First-principles data

r2SCAN+rVV10 gives K2Pb(OH)6 (R-3) a total magnetic moment per atom of 0.00 μB per atom.

DFT (r2SCAN) predicts that Ba1 Tl3 (Pm-3m) has a total magnetic moment per atom of 0.00 μB per atom.

r2SCAN+rVV10 gives cubic LuH2 a total magnetic moment per atom of 0.00 μB per atom.

DFT (r2SCAN) predicts that MgPdPb (F-43m) has a total magnetic moment per atom of 0.00 μB per atom.

DFT (r2SCAN) predicts that Au2 Nb2 Ti1 (I4mm) has a total magnetic moment per atom of 0.00 μB per atom.

DFT (r2SCAN) gives Cl4 Po1 (I41/amd) a total magnetic moment per atom of 0.00 μB per atom.

DFT (r2SCAN) predicts that Ga2 Ni1 Sc1 (Cmcm) has a total magnetic moment per atom of 0.00 μB per atom.

DFT (r2SCAN) predicts that Y7Sc2Rh3Cu3 (R3) has a total magnetic moment per atom of 0.00 μB per atom.

hybrid DFT (HSE06) predicts that LiZnGaO3 (Cmc21) has a total magnetic moment per atom of 0.00 μB per atom.

DFT (r2SCAN) predicts that Ca2Pd2CuGe3 (Amm2) has a total magnetic moment per atom of 0.00 μB per atom.

HSE06+D3 predicts that NbO2Cl (P21/m) has a total magnetic moment per atom of 0.00 μB per atom.

r2SCAN+rVV10 predicts that Cs2NaRhF6 (R-3m) has a total magnetic moment per atom of 0.00 μB per atom.

DFT (r2SCAN) gives Ru2GaAl2 (I4/mmm) a total magnetic moment per atom of 0.00 μB per atom.

r2SCAN+D4 predicts that SbSBr (Pnma) has a total magnetic moment per atom of 0.00 μB per atom.

DFT (r2SCAN) predicts that As1 Os1 Sb1 (Pmn21) has a total magnetic moment per atom of 0.00 μB per atom.

DFT (r2SCAN) predicts that Mg1 Na1 O4 V1 (Cmcm) has a total magnetic moment per atom of 0.00 μB per atom.

DFT (r2SCAN) gives Ge1 H6 K2 O6 (R-3) a total magnetic moment per atom of 0.00 μB per atom.

r2SCAN+D4 predicts that Bi1 I1 O6 Th1 (Pbca) has a total magnetic moment per atom of 0.00 μB per atom.

DFT (r2SCAN) gives NaPdAg (F-43m) a total magnetic moment per atom of 0.00 μB per atom.

r2SCAN+D4 gives Nb7 Se2 (I4/mmm) a total magnetic moment per atom of 0.00 μB per atom.

DFT (PBE) gives CsTiCuBi2 (I-4m2) a total magnetic moment per atom of 0.00 μB per atom.

hybrid DFT (HSE06) predicts that Ga1 Li1 N1 (P-3m1) has a total magnetic moment per atom of 0.00 μB per atom.

DFT (r2SCAN) gives Tl2ScInCl6 (Fm-3m) a total magnetic moment per atom of 0.00 μB per atom.

r2SCAN+D4 predicts that Cl2 N1 P1 (Ibca) has a total magnetic moment per atom of 0.00 μB per atom.